First-principles data

| Crystal | Space group | Case | Functional | Result |
|---|---|---|---|---|
| cadmium(II) oxide (CdO) | Pm-3m | external pressure of 3 GPa | r2SCAN+D3(BJ) | D(E) averaged from about 0.2 eV below to about 0.2 eV above E<sub>F</sub> 0.238 states/eV per atom; average electron speed at the Fermi level 1.530 10⁵ m/s |
| VHfCSi | R3m | - | r²SCAN | net magnetic moment μ 0.2 μB per atom |
| K<sub>2</sub>TeF<sub>2</sub>Cl<sub>4</sub> | I4/mmm | - | HSE | formation energy from the elements -1.6 eV/atom |
| Hg<sub>2</sub>MgSSe<sub>2</sub> | P3m1 | - | PET-OMat-S (machine-learned potential) | softest optical mode frequency at q = 0 (negative if unstable) -71.65 1/cm |